SnK4O4 (#2), (101) surface plane, K-terminated, with K and O beneath, from the bulk band edges
functional: DFT-r2SCAN
ionization potential: 3.53 eV

wolframite-type NbScO4 (#13), Mg_Sc
functional: DD-RSH-CAM
remark: further charges may be stable
transition level above valence band (+3/0): 1.56 eV
transition level below conduction band (+3/0): 4.75 eV
transition level above valence band (0/-1): 1.86 eV
transition level below conduction band (0/-1): 4.45 eV

ZnCd2Hg2Se5 (#119), V_Cd
functional: r²SCAN+rVV10 with HSE06 band edges
remark: further charges may be stable
transition level above valence band (+2/0): 0.21 eV
transition level below conduction band (+2/0): 0.57 eV
transition level above valence band (0/-2): 0.30 eV
transition level below conduction band (0/-2): 0.48 eV

Y5Ge3C (#193), (0001) surface plane, terminated by a half-occupied layer of Y2C, with Y3Ge3 beneath
functional: DFT-r2SCAN
tensile surface stress averaged over directions: -0.5 N/m

CsNO3 (#144), (10-10) surface plane, O-terminated, with O and O beneath, from the bulk band edges
functional: DFT-HSE06
ionization potential: 7.23 eV

WBa2O3F4 (#9), neutral V_O, site 4a at 0.37 0.06 0.79, O-rich
functional: DFT-r2SCAN
unrelaxed formation energy: 5.95 eV
change of net moment: 0.0 μB

monoclinic ZrO2 (#14), Ag diffusing interstitially, singly positive
functional: DFT-r2SCAN
migration barrier (in all three dimensions): 2.33 eV

Zn3CdSe4 (#215)
functional: DFT-r2SCAN
nearest neighbours (Zn–Se): 2.47 Å
nearest neighbours (Cd–Se): 2.62 Å

Y4Si2O7S3 (#141), V_Y, site 16h at 0 0.01 0.34
functional: r²SCAN with HSE06 band edges
remark: further charges may be stable
emission width at 300 K (electron capture at charge -2): 0.57 eV

ZnO, Mg_Zn–Si_Zn complex
functional: DFT-HSE06
binding energy (positive if they attract) (Fermi level at the valence band's top): -0.01 eV
binding energy (positive if they attract) (Fermi level at mid-gap): -0.01 eV
binding energy (positive if they attract) (Fermi level at the conduction band's bottom): -0.01 eV
binding energy (positive if they attract) (between neutral defects): -0.01 eV

cubic Ni4N, (100) surface plane, Ni2N-terminated, with 2 Ni beneath
functional: DFT-r2SCAN
work function: 5.04 eV

B27 TiSi, single palladium impurity atom
functional: DFT-r2SCAN
remark: it replaces Ti
heat of solution at saturation: 1.45 eV
change of volume: 0.8 Å³ per solute atom

RbPSe6 (#29), (110) surface plane, RbSe-terminated, with 2 Se beneath, from the bulk band edges
functional: DFT-HSE06
ionization potential: 5.69 eV

ZrEuSe3 (#62), single niobium impurity atom
functional: DFT-r2SCAN
remark: it replaces Zr
heat of solution at saturation: 0.69 eV
change of volume: -5.0 Å³ per solute atom
solute moment: 0.7 μB

Co3ZrB2 (#166), (11-20) surface plane, Zr3Co3-terminated, with B beneath
functional: DFT-r2SCAN
work function: 4.76 eV

YSrBS4 (#11), neutral V_B, B-rich
functional: DFT-r2SCAN
remark: Another defect let the crystal relax to a form that is 3 meV per atom lower, so the crystal is unstable at 0 K, and these numbers are for the undistorted form
formation energy: 3.16 eV

BaZnCO3F2 (#176), H_i, in the growth that favours it most
functional: r²SCAN with HSE06 band edges
formation energy with Fermi level in mid gap: 1.52 eV

CdHg2MgS4 (#121), (110) surface plane, MgCdS2-terminated, with Hg2S2 beneath, from the bulk band edges
functional: DFT-HSE06
electron affinity: 4.62 eV

C20H44Li2N4 (#2), (001) surface plane, H-terminated, with H (out of CH2), CH (out of CH2), H (out of CH2), CH, CH (out of CH2) and 2 H beneath
functional: r²SCAN+rVV10
outer atoms move out from slab middle (H): 0.00 Å

Nb2SrO6 (#14), Mn_Nb, site 4e at 0.01 0.53 0.14
functional: DFT-HSE06
remark: further charges may be stable
transition level above valence band (+2/0): 0.73 eV
transition level below conduction band (+2/0): 3.80 eV
transition level above valence band (0/-1): 1.01 eV
transition level below conduction band (0/-1): 3.52 eV
transition level above valence band (-1/-2): 2.74 eV
transition level below conduction band (-1/-2): 1.79 eV

AgPdS2O8 (#12), (112) surface plane, O-terminated, with O beneath, from the bulk band edges
functional: DFT-HSE06
electron affinity: 7.06 eV

V7S12 (#12), (001) surface plane, terminated by 3 S, with 3 V, 3 S and V beneath
functional: r²SCAN+rVV10
cleavage energy: 26.1 meV/Å²
tensile surface stress averaged over directions: 0.0 N/m

In0.875Mn0.125N (P63mc), random alloy
functional: DFT-r2SCAN
volume: 15.1 Å³ per atom

antifluorite SnMg2, V_Sn, in the growth that favours it most
functional: r²SCAN with HSE06 band edges
remark: further charges may be stable
formation energy with Fermi level at valence band top (charge +2): 2.07 eV
formation energy with Fermi level at valence band top (charge +1): 2.24 eV
formation energy with Fermi level at valence band top (charge 0): 2.44 eV